Calculated properties

Sr7BeTa32O88 (space group P1) by r²SCAN -> atomic volume 13 Å3/atom
Cs3CuMgSF4 (space group P21/m) by HSE -> theoretical minimum direct band gap 3.23 eV